Computed values

According to PET-MAD-S 1.6 (machine-learned potential), V2MoN3 (space group R32) (remark: without LO-TO splitting) has a top zone-centre optical mode of 625 cm-1.
According to PET-MAD-S 1.6 (machine-learned potential), Ta₂ZrNbSi₂ (space group #42) (remark: without LO-TO splitting) has a top zone-centre optical mode of 386 cm-1.
According to MACE-MPA-0 (machine-learned potential), Zn₃PtSr₂ (space group #166) (remark: without LO-TO splitting) has a top zone-centre optical mode of 131 cm-1.
At the BLYP level, PdPtSi (space group F-43m) (remark: without LO-TO splitting) shows a top zone-centre optical mode of 274 cm-1.